DFT results

- [1-100](11-27) symmetric tilt GB (tilt axis, then GB plane) in hcp Ti: r2SCAN + Landauer transport (remark: this method missed its lab check; a lower structure may exist; may depend on the cell's size; may not be converged; its magnetic state is unsure) RA product 3.90 fΩ m², ⟨R⟩, average electron reflection probability 71.4 %, area-normalised Landauer conductance, G/A 0.1831 ×10¹⁵ S/m²
- Σ3 (112)[1-10] symmetric tilt CSL boundary in CsCl-type RhAl with Rh substituted by Mo, solute coverage of one atom per 0.87 nm²: GGA-PBEsol (remark: not checked against measurements) free-surface minus interface segregation energy per solute atom (Rice-Wang, negative = embrittling), with the most stable site on either fracture surface 0.83 eV
- a-In-Ga-O (cation ratio In:Ga = 1:1), In atom (bonded to 5 O; to 6 O without the defect; 2.50 Å from the defect) at an O vacancy (charge 0; the missing O was bonded to 3 In and 1 Ga; nearest metals Ga at 1.8 Å, In at 1.8 Å, In at 2.2 Å, In at 2.5 Å and Ga at 3.3 Å): LAK on r2SCAN geometries (remark: such values missed their lab check, which had only other elements; a learned potential made the glass) ¹¹⁵In NQCC (C_Q) -51 MHz
- amorphous SiO2 with 4.1 OH per nm², etch step (*O)3Si(OH) + HCl(g) + H2O(g) → (*O)3SiCl + H2O(g) + H2O(g) (HCl replacing OH, with H2O as the proton's relay), at a site where one Si atom starts bonded to O at 1.59, O at 1.61, O at 1.64, O at 1.65 Å, 1.45 nm² cell: ωB97M-V//r2SCAN+rVV10 with a CCSD(T) cluster correction (remark: not checked against measurements; one patch of a glass that a learned potential made; one site of one small amorphous model; the surface is metastable, as it has a lower form) reaction energy from the separated reactants to the separated products 0.48 eV, reaction energy from the separated reactants to the adsorbed products, before desorption -0.22 eV, E_des of both gaseous products 0.70 eV
- dissociation of aqueous [Ga(OH)₃(H₂O)₂] into [Ga(OH)₄]⁻, H⁺ and H₂O: r2SCAN-D4/SMD//B3LYP-D4 with no outer waters and a literature proton hydration energy (remark: the same calculation in ωB97M-V/SMD missed its lab check; the method's mean absolute error on like measurements is 4.0 log units) ionisation constant pKa at 25 °C 3.2
- diamond cubic Si, defect pair of a substitutional B impurity and a substitutional Zn impurity, charge 0, spin 1/2, about Cs symmetry, nucleus: Si with 3 Si at 2.33 to 2.36 Å and 1 Zn at 2.34 Å, 4.02 Å from the atom with the most spin: r2SCAN on HSE06 geometries (remark: the ground state is unsure; probably depends on the cell's size) Voronoi atomic spin population ρ 0.003 electrons
- aminated (001) surface of monoclinic HfO₂ with 3.8 bridging NH₂ and 3.8 bridging OH groups per nm², C atom (bonded to 2 O and C, and to N of the surface) of intact adsorbed acetic acid, at a coverage of 0.95/nm²: PBEsol ΔSCF on r2SCAN+rVV10 geometries (remark: not checked against measurements; the surface is metastable, as it has a lower form; at best metastable, as a reacted form is lower; a bond of the surface opens) ΔBE(C 1s) vs. C bonded to 2 O and C in AcOH(g) -1.64 eV
- amorphous In2O3, O atom (bonded to 3 In; 2.75 Å from the defect) at an O vacancy holding one H (charge -1; as H on metal; the missing O was bonded to 3 In; nearest metals In at 1.4 Å, In at 1.9 Å, In at 2.3 Å, In at 3.1 Å and In at 3.8 Å): LAK on r2SCAN geometries (remark: such values missed their lab check; a learned potential made the glass; metals trap two of the electrons, and in HSE06 such forms are almost never as stable as charge +1) oxygen-17 quadrupolar coupling C_Q 3.95 MHz